{"compound": "reaction RhH(PF3)4* → RhH(PF3)3* + PF3* on Si-terminated MnP-type RhSi(011) (axes b < a < c) precovered with 5.1 I per nm²", "system": "1.58 nm² of surface per periodic cell", "method": "rev-vdW-DF2", "remark": "the layer rearranges into a higher form than its reference, and a lower one may exist; the search may have missed a lower arrangement of the layer", "Rh-P distance in the transition state (breaking bond) [Å]": 3.17, "magnitude of the transition state's imaginary frequency (rigid slab) [cm-1]": 56, "net Bader charge on the adsorbate in the transition state [e]": -0.18, "zero-point correction to the forward barrier [eV]": -0.07}